Calculated properties

According to r2SCAN, a neutral Tl-on-Bi antisite in ScTl2BiSe4 in P2/m (32-atom cell) has an avg. 1NN radial relaxation around the defect (+ outward, − inward) of -0.043 Å and a maximum atomic displacement in the host lattice of 0.056 Å.

At the PBEsol level, the (100) surface of Hg3SeTe2 in I-4m2 (9.1 Å film) shows a computed E_gap of 0.48 eV.

At the LDA level, the neutral Ag_Ga defect in Sc₂AgGa in P4/mmm, tetragonal (32-atom cell) shows a density of states N(E) averaged over approximately EF ± 0.4 eV of 0.851 states/eV per atom.

At the r2SCAN level, ordered Cd₀.₅Hg₀.₅S₀.₂₅Se₀.₇₅ in Amm2, orthorhombic shows a volume per atom of 28.4 Å^3/atom.

At the r2SCAN level, In₄Se₃S₂ in C2/m, monoclinic shows an enthalpy of formation of -0.64 eV per atom.

According to HSE06, MgLi2SiS4 in I-42m has a hole effective mass mh* harmonically averaged over directions of 1.362 m0.

At the r²SCAN+SOC level, the neutral Cᵢ defect in Pt₉CuIn₂ in P4/mmm, tetragonal (24-atom cell) shows a density of states N(E) averaged over approximately EF ± 0.4 eV of 0.671 states/eV per atom.

At the r2SCAN level, the P_As defect (3-fold site) in Ca₂AuZn₂As₃ in P6₃/mmc, hexagonal (1 in 18) shows a substitutional energy of -0.21 eV.

According to vdW-DF2, Ru5Pt7 in Cm has a density of states N(E) averaged over approximately EF ± 0.4 eV of 1.073 states/eV per atom.

According to PBEsol, the (100) MoCo₃ surface in Pmmn, orthorhombic (6.0 Å film) has a density of states N(E) averaged over approximately EF ± 0.2 eV of 1.011 states/eV per atom, a spin polarization P close to the Fermi level of -43.23 % and a maximum spin magnetic moment on a single atom of 0.970 μB.

At the PET-OMAD-S (machine-learned potential) level, the Te_Cl defect in Sr₃SiCl₂ in C2/m, monoclinic (1 in 10) shows a substitutional energy of 0.86 eV.

At the OFR2 level, the (001) FeAl₅ surface in Pmma, orthorhombic (13.9 Å film) shows an E_vac − EF of 4.28 eV.

According to r2SCAN, Ti₂TaCu₆ in P6/mmm, hexagonal has an enthalpy of formation of -0.07 eV per atom.

According to DD-PBE0, ordered YSc₁.₅In₁.₅N₄ in Cmm2, orthorhombic has a computed maximum gap around the Fermi energy of 2.189 eV and a computed E_LUMO − E_HOMO of 2.189 eV.

According to r2SCAN, the neutral Pᵢ defect in PdMoP₂ in P6₃/mmc, hexagonal (32-atom cell) has a maximum atomic displacement in the host lattice of 0.275 Å.

According to rVV10, the Sb_Pb defect in Pb₂GeBr₆ in P3̄1m, trigonal (1 in 6) (remark: doubtful: the cell's symmetry or starting geometry may have kept it from a lower structure) has a computed maximum gap around the Fermi energy of 1.706 eV and a computed E_LUMO − E_HOMO of 0.000 eV.

At the r2SCAN level, Ti2WCr3 in P4/mmm shows a net magnetic moment μ of 0.59 Bohr magnetons per atom.

According to BEEF-vdW, Ni₃In in I4/mmm, tetragonal (remark: doubtful: the average over energy may be far from the value at the Fermi level itself, and can even change the other way) has a density of states N(E) averaged over approximately EF ± 0.2 eV of 1.320 states/eV per atom.

At the MS0 level, NaTi₅Se₈ in C2/m, monoclinic shows a density of states N(E) averaged over approximately EF ± 0.4 eV of 0.607 states/eV per atom.

According to r2SCAN, the (110) surface of Zr6C5 in C2/m (4.7 Å film) has a density of states N(E) averaged over approximately EF ± 0.2 eV of 0.784 states/eV per atom.

According to PBEsol, Ni₃Cu₅ in Cmmm, orthorhombic has a B0 of 192 GPa.

At the HSE06 level, the (110) RhCo₂Ni surface in P4mm, tetragonal (7.2 Å film) (remark: doubtful: the cells may be in different spin or electronic states, so their differences needn't come from the stated change) shows an E_vac − EF of 4.21 eV.

According to HSE06, Nb substituting for Zr (8-fold site) in Mn5Si3-type Zr5Si3 in P63/mcm (1 in 20) has a substitutional energy of 0.02 eV.

At the r²SCAN0 level, the Cl_Br defect (3-fold site) in Li₂CaBr₄ in C2/m, monoclinic (1 in 20) shows a computed maximum gap around the Fermi energy of 7.074 eV and a computed E_LUMO − E_HOMO of 7.074 eV.

According to PBEsol, the Li_Cu defect (site 3 of 4) in ordered Mg₀.₇₅Zn₀.₂₅Cu₂ in Cm, monoclinic (1 in 24) has a substitutional energy of 0.24 eV.

At the r2SCAN level, PbO2 in Pnma shows an a of 8.087 Å, a unit cell dimension b of 3.512 Å and a c of 5.633 Å.

According to r2SCAN, a film, in (001) orientation, of Ir₆NiGa₅ (about 13 Å thick ({110} on the underlying cubic axes)) has a density of states N(E) averaged over approximately EF ± 0.2 eV of 0.400 states/eV per atom, a spin polarization P close to the Fermi level of -15.73 % and a maximum spin magnetic moment on a single atom of 1.031 μB.

According to r2SCAN, the (10-10) surface of D019 WIr3 in P63/mmc (19.0 Å film) has a mean nearest-neighbour distance of 2.688 Å, a slab thickness between the outermost nuclei of 17.26 Å and a shortest interatomic distance d_min of 2.642 Å.

At the EAM (force field) level, Fe2Co in P-6m2 shows a volume per atom of 11.5 Å^3/atom.

According to HSE06, the neutral Ta_Hf defect in HfTa₅C₆ in P3̄m1, trigonal (48-atom cell) has a density of states N(E) averaged over approximately EF ± 0.4 eV of 0.251 states/eV per atom.

At the PBEsol+DMFT level, the (010) Ni₅Si surface in Pmmn, orthorhombic (10.9 Å film) shows a largest lasting magnetic moment of any d shell in the paramagnetic regime of 0.281 μB, a largest unscreened (instantaneous) d-shell local moment of 1.018 μB and an effective mass enhancement of 1.849.

According to PBEsol, the (112̄0) Hf₄AuC₂P surface in P6̄m2, hexagonal (6.6 Å film) has an E_surf of 2.34 J/m2.